Computed values

Crystal  Symmetry  System  Theory  Total magnetic moment per atom [μ_B/atom]  observed
MnFe2Co3  P4/mmm, no. 123  -2.4% (110) biaxial strain  PBEsol+SOC  2.26  -
MnCoPtNi  Pmmm  +1.5% biaxial strain in the (001) plane, other dimensions held  WC  1.50  -
γ′-trinickel aluminide  Pm-3m, no. 221  [001] axis strained uniaxially by +2%  PBEsol  0.17  unstrained Ni3Al (L12, Pm-3m): saturation moment per atom = 0.0575 μB
Ni2Co3Pd  P-6m2, no. 187  -  LDA (VWN)  1.13  -